At the PET-OMat-S (machine-learned potential) level, Co4Pt3 (Imm2) shows a minimum optical phonon frequency ω_min at the Γ point (imaginary modes negative) of 61.03 cm⁻¹.
At the HSE03 level, Ba6MgAg (I4/mmm) shows a minimum optical phonon frequency ω_min at the Γ point (imaginary modes negative) of 32.98 cm⁻¹.
At the PET-OMat-S (machine-learned potential) level, wurtzite CdO (P63mc) (+2% uniaxial strain along [11-20], other dimensions held) shows a minimum optical phonon frequency ω_min at the Γ point (imaginary modes negative) of 64.52 cm⁻¹.
According to SevenNet-l3i5+D3(BJ) (machine-learned potential), monoclinic bismuth selenoiodide (BiSeI) (P2₁/m, monoclinic) has a minimum optical phonon frequency ω_min at the Γ point (imaginary modes negative) of 36.11 cm⁻¹.
At the SevenNet-l3i5 (machine-learned potential) level, cubic Pb₂ZrTaO₆ (Fm-3m, cubic) shows a minimum optical phonon frequency ω_min at the Γ point (imaginary modes negative) of -60.04 cm⁻¹.
At the PBEsol level, CuFeBi (P4/nmm) shows a minimum optical phonon frequency ω_min at the Γ point (imaginary modes negative) of 72.13 cm⁻¹.
At the PBEsol level, trigonal Au₇Mn₂ (P-31m, trigonal) (remark: not the ground state) shows a minimum optical phonon frequency ω_min at the Γ point (imaginary modes negative) of 53.85 cm⁻¹.
According to PBEsol, rhombohedral Li₂CaMgF₆ (R3, rhombohedral) has a minimum optical phonon frequency ω_min at the Γ point (imaginary modes negative) of 126.7 cm⁻¹.
At the PBEsol level, monoclinic Ga₂Si₂O₇ (C2/m, monoclinic) shows a minimum optical phonon frequency ω_min at the Γ point (imaginary modes negative) of 44.37 cm⁻¹, a one-third of the trace of the high-frequency dielectric tensor of 3.463 and a direction-averaged n(0) of 1.861.
According to r2SCAN, tetragonal Rb₂GeBr₄ (I4/mmm, tetragonal) has a minimum optical phonon frequency ω_min at the Γ point (imaginary modes negative) of -87.00 cm⁻¹.
According to PET-OMat-S (machine-learned potential), La2GdAg (I4/mmm) has a minimum optical phonon frequency ω_min at the Γ point (imaginary modes negative) of 49.08 cm⁻¹.
At the PBEsol level, rhombohedral SrSiF (R-3m, rhombohedral) shows a minimum optical phonon frequency ω_min at the Γ point (imaginary modes negative) of 91.63 cm⁻¹.